First-principles data

additional O atom in a-Ni60Nb40, in one cell, at the highest saddle of the easiest endless path, with nearby atoms Ni 1.89, Nb 2.02, Nb 2.03, Ni 2.17, Nb 2.29, Nb 2.57 Å away, without zero-point energy by RPBE on rescaled r2SCAN geometries (remark: not checked against measurements; an unconverged hop may be higher; for H in metallic glasses such barriers are mostly above the measured ones; a learned potential made the glass) -> activation energy of permeability (per atom, from triplet-state O2 gas) -1.46 eV
non-crystalline Hf2Si2O5N2, reaction Si-N + HCl → Si-Cl + H-N of one molecule with one Si-N bond, one 1.7 Å bond picked for low TS energy, with 3 O and 1 N on the attacked Si and 2 Si and 2 Hf on the leaving N, whose other bonds make 88°, 121° and 142° with the reacting bond by r2SCAN+rVV10 (remark: not checked against measurements; a learned potential made the glass; the search is unsure in glasses with a metal) -> relative energy ΔE of the reactant complex (free gas + empty glass = 0) 0.21 eV
amorphous In-Ga-O with In:Ga = 1:5, O atom (neighbours Ga at 1.86 Å (which has 4 O), Ga at 1.91 Å (4 O), Ga at 2.03 Å (4 O); 1.69 Å from the defect) at an O vacancy (charge +2; the missing O was bonded to 3 Ga; nearest metals Ga at 2.2 Å, Ga at 2.3 Å, Ga at 2.3 Å, Ga at 3.4 Å and In at 3.4 Å), convolved with a 1 eV broadening function, energies calibrated on the observed peak of ZnO by LAK with a full core hole on r2SCAN geometries (remark: not checked against measurements; a learned potential made the glass) -> O K-edge absorption intensity at the top of peak 1 of 2 (as a cross section) 1.39 Mb, O K-edge absorption cross section at the 2nd of 2 peaks 0.43 Mb
interstitial Cl in amorphous In-Ga-Zn-O with an In:Ga:Zn atomic ratio of 1:1:4, EF − E_CBM = 0, Δμ = 0 with respect to ½Cl2 by HISS (remark: a learned potential made the glass; not checked against measurements) -> site-to-site variation (standard deviation) of ΔHf for the defect with charge -1 0.33 eV